{"formula": "V3Ir4Al8", "sg": "Pm-3m", "case": "neutral Al interstitial, 30-atom cell", "xc": "DFT (r2SCAN)", "density of states within about 0.4 eV of the Fermi level [states/eV per atom]": 0.351, "spin polarisation near the Fermi level [%]": 35.61, "net spin moment of the cell [μB]": 16.41, "largest spin moment on one atom [μB]": 2.296}
{"formula": "lanthanum gold nitride (LaAuN)", "sg": "P4/nmm", "case": "v_Au (q = 0) defect, 24-atom supercell", "xc": "MS0", "density of states within about 0.4 eV of the Fermi level [states/eV per atom]": 0.223}
{"formula": "Ag2Te2O7", "sg": "Imma", "xc": "r2SCAN+SOC", "density of states within about 0.4 eV of the Fermi level [states/eV per atom]": 0.309}
{"formula": "tantalum rhodium phosphide (TaRhP)", "sg": "P31m", "case": "v_P (q = 0) defect (3-fold site), 27-atom supercell", "xc": "DFT (r2SCAN)", "density of states within about 0.4 eV of the Fermi level [states/eV per atom]": 0.621}
{"formula": "intermetallic Y₂IrNi", "sg": "Fm3̄m", "case": "v_Ni (q = 0) defect, 32-atom supercell", "xc": "r2SCAN+rVV10", "density of states within about 0.4 eV of the Fermi level [states/eV per atom]": 0.506}
{"formula": "β-MoGe₂", "case": "Pb_Mo defect, 20% Pb doping", "xc": "optB88-vdW", "density of states within about 0.4 eV of the Fermi level [states/eV per atom]": 0.465}
{"formula": "intermetallic Sr₂RuGa₆", "sg": "P3̄", "xc": "AM05", "density of states within about 0.4 eV of the Fermi level [states/eV per atom]": 0.445}
{"formula": "barium palladium silicide (BaPd₆Si₄)", "sg": "P6̄m2", "case": "v_Si (q = 0) defect (9-fold site), 33-atom supercell", "xc": "DFT (r2SCAN)", "density of states within about 0.4 eV of the Fermi level [states/eV per atom]": 0.368}
{"formula": "lanthanum platinum arsenide (LaPtAs)", "sg": "P6₃/mmc", "case": "Pb_As defect, site fraction 1/12", "xc": "DFT (r2SCAN)", "density of states within about 0.4 eV of the Fermi level [states/eV per atom]": 0.260}
{"formula": "BaYCo4P4", "sg": "P4/mmm", "case": "neutral Y vacancy, 40-atom cell", "xc": "DFT-PBEsol", "density of states within about 0.4 eV of the Fermi level [states/eV per atom]": 0.737, "spin polarisation near the Fermi level [%]": 6.26, "net spin moment of the cell [μB]": 2.382, "largest spin moment on one atom [μB]": 0.160}
{"formula": "TaSnPtS6", "sg": "P1", "xc": "optB88-vdW", "remark": "doubtful: the cell's symmetry or starting geometry may have kept it from a lower structure", "density of states within about 0.4 eV of the Fermi level [states/eV per atom]": 0.327}
{"formula": "intermetallic MgScCu₂Ga₂", "sg": "P3̄m1", "case": "Au_Cu defect, site fraction 1/12", "xc": "DFT-PBEsol", "density of states within about 0.4 eV of the Fermi level [states/eV per atom]": 0.418}